Computed values

Calculations on interstitial O near the interface of HfO2/SiO2 on Si(110) (0.7 Å into the amorphous SiO2 from interface 1, the upper (110) face of Si against SiO2, bonded to 2 Si at charge 0, bonded to 2 Si at charge -2) with HSE06 (remark: one site in one model; a metastable level; its rebonding leaves an atom further out short of a bond; its depth differs with its charge; this method missed its lab check) yield a vertical transition level relative to the Si valence band maximum, q = -1 → -2 of 1.40 eV, a lattice relaxation energy following the vertical -1 → -2 transition of 0.31 eV, a vertical transition level relative to the Si valence band maximum, q = -2 → -1 of 0.86 eV, a lattice relaxation energy following the vertical -2 → -1 transition of 0.23 eV and a configuration coordinate displacement ΔQ for the -1/-2 transition of 2.4 amu^½ Å.
With HSE06, we obtain for a Si vacancy near the interface of Si3N4 on Si(111) (4.6 Å into the Si from interface 1, at a site bonded to 4 Si) (remark: one site in one model; a nearby site is lower; a lower state of another sort isn't counted; this method missed its lab check) a vertical transition level relative to the Si valence band maximum, q = +1 → 0 of 0.19 eV, a lattice relaxation energy following the vertical +1 → 0 transition of 0.18 eV and a configuration coordinate displacement ΔQ for the +1/0 transition of 4.5 amu^½ Å.
Calculations on a Si vacancy near the interface of SiO2 on Si(001) (model 3) (7.6 Å into the Si from interface 1, at a site bonded to 4 Si) with HSE06 (remark: one site in one model; one charge is only metastable; this method missed its lab check) yield a vertical transition level relative to the Si valence band maximum, q = +2 → +1 of -0.06 eV, a lattice relaxation energy following the vertical +2 → +1 transition of 0.18 eV, a vertical transition level relative to the Si valence band maximum, q = +1 → +2 of -0.41 eV, a lattice relaxation energy following the vertical +1 → +2 transition of 0.17 eV and a configuration coordinate displacement ΔQ for the +2/+1 transition of 2.2 amu^½ Å.
With HSE06, we obtain for a near-interface Si vacancy in Si4O5N2/Si(001) (3.3 Å into the Si from interface 2, at a site bonded to 4 Si) (remark: one site in one model; a metastable level; includes a wider rearrangement of the stack; the carrier is trapped on other atoms nearby; its rebonding leaves an atom further out short of a bond; not converged with the cell's size; a broken-symmetry spin state; this method missed its lab check) a vertical transition level relative to the Si valence band maximum, q = 0 → -1 of 1.28 eV, a lattice relaxation energy following the vertical 0 → -1 transition of 0.14 eV, a vertical transition level relative to the Si valence band maximum, q = -1 → 0 of 0.94 eV, a lattice relaxation energy following the vertical -1 → 0 transition of 0.20 eV and a configuration coordinate displacement ΔQ for the 0/-1 transition of 2.4 amu^½ Å.